Simulation summary

formula & symmetry & case & functional & remark & result \\
\hline
monoclinic HfO2 & - & carbon-for-oxygen substitution adjacent to a lanthanum-for-hafnium substitution, on the O site with 3 Hf neighbours at a mean 2.08 Å, net spin 1 μB at charge +2 and 2 μB at charge +1, in a metastable form at charge +1 & DD-r2SCAN + one-dimensional multiphonon theory with HSE06 coupling & it has rearranged away from the named sites; one charge is never the lowest (negative U); from an extrapolated curve; other routes probably dominate; such values missed their lab check badly, and real capture can be far faster & direct multiphonon capture cross-section at 300 K (electron capture at charge +2) 7.3e-17 cm² \\
4H-SiC & P63mc & Mg on Si's site next to Si on C's site, on the hexagonal site of Si and the quasi-cubic site of C, net spin 1 μB at charge +1 and 0 μB at charge 0, in a metastable form at charge 0 & r2SCAN + one-dimensional multiphonon theory with HSE06 coupling & it has rearranged away from the named sites; one charge is never the lowest (negative U); near or past the s-wave limit, so it only shows fast capture; depends on where the coupling is taken; such values missed their lab check badly, and real capture can be far faster & direct multiphonon capture cross-section at 300 K (hole capture at charge 0) 9.1e-14 cm² \\
c-Si & - & carbon at an interstitial site adjacent to fluorine at an interstitial site, net spin 1 μB at charge 0 and 0 μB at charge -1 & HISS + one-dimensional multiphonon theory with HSE06 coupling & from an extrapolated curve; other routes probably dominate; such values missed their lab check badly, and real capture can be far faster & direct multiphonon capture cross-section at 300 K (hole capture at charge -1) 4e-24 cm² \\
α-Al2O3 & R-3c & F on O's site, net spin 1 μB at charge 0 and 0 μB at charge -1 & HISS + one-dimensional multiphonon theory with HSE06 coupling & one charge is never the lowest (negative U); it has rearranged away from the named sites; one vibration describes it poorly; such values missed their lab check badly, and real capture can be far faster & direct multiphonon capture cross-section at 300 K (electron capture at charge 0) 3e-14 cm² \\
β-Ga2O3 & C2/m & Hf on Ga's site next to a vacancy of O, on the Ga site with 6 O neighbours at a mean 2.00 Å and the O site with 4 Ga neighbours at a mean 2.01 Å, net spin 1 μB at charge +2 and 0 μB at charge +1, in a metastable form at charge +2 and +1 & HISS + one-dimensional multiphonon theory with HSE06 coupling & one charge is never the lowest (negative U); the pair isn't bound at some charges; from an extrapolated curve; such values missed their lab check badly, and real capture can be far faster & direct multiphonon capture cross-section at 300 K (electron capture at charge +2) 7.5e-15 cm² \\
quartz-type GeO2 & - & aluminum-for-germanium substitution, net spin 2 μB at charge +1 and 1 μB at charge 0, in a metastable form at charge +1 & r2SCAN + one-dimensional multiphonon theory with HSE06 coupling & one charge would lose its carrier to a band; from an extrapolated curve; such values missed their lab check badly, and real capture can be far faster & direct multiphonon capture cross-section at 300 K (hole capture at charge 0) 1.1e-17 cm² \\
low quartz (SiO2) & - & fluorine-for-oxygen substitution adjacent to a sulfur-for-oxygen substitution, net spin 1 μB at charge 0 and 0 μB at charge -1, in a metastable form at charge -1 & HISS + one-dimensional multiphonon theory with HSE06 coupling & one charge is never the lowest (negative U); one vibration describes it poorly; depends on where the coupling is taken; such values missed their lab check badly, and real capture can be far faster & direct multiphonon capture cross-section at 300 K (electron capture at charge 0) 1.8e-14 cm² \\
rock-salt MgO & - & hydrogen at an interstitial site, net spin 0 μB at charge +1 and 1 μB at charge 0 & HISS + one-dimensional multiphonon theory with HSE06 coupling & one charge is never the lowest (negative U); one vibration describes it poorly; from an extrapolated curve; other routes probably dominate; such values missed their lab check badly, and real capture can be far faster & direct multiphonon capture cross-section at 300 K (electron capture at charge +1) 8.3e-18 cm² \\
bixbyite In2O3 & - & hydrogen at an interstitial site adjacent to an oxygen self-interstitial, net spin 1 μB at charge +2 and 0 μB at charge +1, in a metastable form at charge +2 & DD-r2SCAN + one-dimensional multiphonon theory with HSE06 coupling & the pair isn't bound at some charges; other routes probably dominate; such values missed their lab check badly, and real capture can be far faster & direct multiphonon capture cross-section at 300 K (electron capture at charge +2) 4.1e-19 cm² \\
zinc-blende InP & - & nickel-for-indium substitution, net spin 3 μB at charge 0 and 2 μB at charge -1 & DD-r2SCAN + one-dimensional multiphonon theory with HSE06 coupling & from an extrapolated curve; other routes probably dominate; such values missed their lab check badly, and real capture can be far faster & direct multiphonon capture cross-section at 300 K (hole capture at charge -1) 1.9e-15 cm² \\
HfZrO4 & #7 & tantalum-for-hafnium substitution adjacent to hydrogen at an interstitial site, net spin 1 μB at charge -1 and 0 μB at charge -2, in a metastable form at charge -2 & DD-r2SCAN + one-dimensional multiphonon theory with HSE06 coupling & a lower electronic state was found; such values missed their lab check badly, and real capture can be far faster & direct multiphonon capture cross-section at 300 K (electron capture at charge -1) 4.2e-17 cm² \\
Cu2O & Pn-3m & interstitial H, net spin 0 μB at charge +1 and 1 μB at charge 0, in a metastable form at charge 0 & HSE06 + one-dimensional multiphonon theory & one vibration describes it poorly; from an extrapolated curve; near or past the s-wave limit, so it only shows fast capture; such values missed their lab check badly, and real capture can be far faster & direct multiphonon capture cross-section at 300 K (electron capture at charge +1) 4.6e-12 cm²; direct multiphonon capture cross-section at 150 K (electron capture at charge +1) 9.6e-12 cm²; direct multiphonon capture cross-section at 450 K (electron capture at charge +1) 2.9e-12 cm²; direct multiphonon capture coefficient at 300 K (electron capture at charge +1) 5.9e-05 cm³/s; activation energy of the capture cross-section near 300 K (electron capture at charge +1) -0.03 eV \\
2H-AlN & - & calcium-for-aluminum substitution adjacent to hydrogen at an interstitial site, net spin 1 μB at charge +1 and 0 μB at charge 0 & HISS + one-dimensional multiphonon theory with HSE06 coupling & such values missed their lab check badly, and real capture can be far faster & direct multiphonon capture cross-section at 300 K (hole capture at charge 0) 1.3e-14 cm² \\
bixbyite Y2O3 & - & copper-for-yttrium substitution, on the Y site with 6 O neighbours at a mean 2.28 Å, net spin 1 μB at charge +1 and 2 μB at charge 0, in a metastable form at charge 0 & DD-r2SCAN + one-dimensional multiphonon theory with HSE06 coupling & the host also self-traps holes; from an extrapolated curve; such values missed their lab check badly, and real capture can be far faster & direct multiphonon capture cross-section at 300 K (hole capture at charge 0) 5.5e-16 cm² \\
A-La2O3 & - & titanium-for-lanthanum substitution, net spin 1 μB at charge 0 and 0 μB at charge -1, in a metastable form at charge 0 & DD-r2SCAN + one-dimensional multiphonon theory with HSE06 coupling & the spin is unsure; a lower electronic state was found; one vibration describes it poorly; such values missed their lab check badly, and real capture can be far faster & direct multiphonon capture cross-section at 300 K (electron capture at charge 0) 2.7e-17 cm² \\
rutile (TiO2) & - & titanium monovacancy, net spin 1 μB at charge -1 and 0 μB at charge -2, in a metastable form at charge -2 & HISS + one-dimensional multiphonon theory with HSE06 coupling & one charge is never the lowest (negative U); depends on the cell's size; other routes probably dominate; such values missed their lab check badly, and real capture can be far faster & direct multiphonon capture cross-section at 300 K (electron capture at charge -1) 7.2e-17 cm² \\
beta-Si3N4 & #176 & nitrogen monovacancy adjacent to hydrogen at an interstitial site, on the N site with 3 Si neighbours at a mean 1.73 Å, net spin 0 μB at charge 0 and 1 μB at charge -1, in a metastable form at charge -1 & r2SCAN + one-dimensional multiphonon theory with HSE06 coupling & one charge is never the lowest (negative U); from an extrapolated curve; such values missed their lab check badly, and real capture can be far faster & direct multiphonon capture cross-section at 300 K (electron capture at charge 0) 5.6e-16 cm² \\
tetragonal SrTiO3 & #140 & chromium-for-titanium substitution, net spin 0 μB at charge +2 and 1 μB at charge +1 & r2SCAN + one-dimensional multiphonon theory with HSE06 coupling & the same atoms are lower as another defect; depends on the cell's size; may include a distortion of the host itself; other routes probably dominate; such values missed their lab check badly, and real capture can be far faster & direct multiphonon capture cross-section at 300 K (hole capture at charge +1) 9.5e-18 cm² \\
c-BN & - & carbon-for-nitrogen substitution, net spin 1 μB at charge 0 and 0 μB at charge -1 & HISS + one-dimensional multiphonon theory with HSE06 coupling & from an extrapolated curve; near or past the s-wave limit, so it only shows fast capture; such values missed their lab check badly, and real capture can be far faster & direct multiphonon capture cross-section at 300 K (hole capture at charge -1) 3.8e-13 cm² \\
wurtzite GaN & #186 & calcium-for-gallium substitution adjacent to a manganese-for-gallium substitution, net spin 2 μB at charge +1 and 3 μB at charge 0 & DD-r2SCAN + one-dimensional multiphonon theory with HSE06 coupling & such values missed their lab check badly, and real capture can be far faster & direct multiphonon capture cross-section at 300 K (hole capture at charge 0) 6e-15 cm² \\
cubic Sc2O3 & Ia-3 & interstitial H, net spin 1 μB at charge 0 and 0 μB at charge -1 & HISS + one-dimensional multiphonon theory with HSE06 coupling & one charge is never the lowest (negative U); from an extrapolated curve; other routes probably dominate; depends on where the coupling is taken; such values missed their lab check badly, and real capture can be far faster & direct multiphonon capture cross-section at 300 K (hole capture at charge -1) 1.1e-16 cm² \\
ZB GaAs & - & gold at an interstitial site, net spin 1 μB at charge 0 and 0 μB at charge -1, in a metastable form at charge -1 & r2SCAN + one-dimensional multiphonon theory with HSE06 coupling & one charge is never the lowest (negative U); other routes probably dominate; such values missed their lab check badly, and real capture can be far faster & direct multiphonon capture cross-section at 300 K (hole capture at charge -1) 2.9e-24 cm² \\
rhombohedral LaAlO3 & - & nitrogen-for-oxygen substitution, net spin 1 μB at charge 0 and 0 μB at charge -1 & HSE06 + one-dimensional multiphonon theory & from an extrapolated curve; other routes probably dominate; such values missed their lab check badly, and real capture can be far faster & direct multiphonon capture cross-section at 300 K (hole capture at charge -1) 1.9e-17 cm²; direct multiphonon capture cross-section at 150 K (hole capture at charge -1) 1.2e-17 cm²; direct multiphonon capture cross-section at 450 K (hole capture at charge -1) 3.8e-17 cm²; direct multiphonon capture coefficient at 300 K (hole capture at charge -1) 1.4e-10 cm³/s; activation energy of the capture cross-section near 300 K (hole capture at charge -1) 0.04 eV \\
hafnon (HfSiO4) & - & copper-for-hafnium substitution, net spin 4 μB at charge +1 and 3 μB at charge 0 & HSE06 + one-dimensional multiphonon theory & the same atoms are lower as another defect; the spin is unsure; the carrier changes its orbital on the way; a real capture probably passes through an excited state; from an extrapolated curve; such values missed their lab check badly, and real capture can be far faster & direct multiphonon capture cross-section at 300 K (hole capture at charge 0) 4.3e-16 cm²; direct multiphonon capture cross-section at 150 K (hole capture at charge 0) 1.6e-16 cm²; direct multiphonon capture cross-section at 450 K (hole capture at charge 0) 7.1e-16 cm²; direct multiphonon capture coefficient at 300 K (hole capture at charge 0) 2.6e-09 cm³/s; activation energy of the capture cross-section near 300 K (hole capture at charge 0) 0.04 eV \\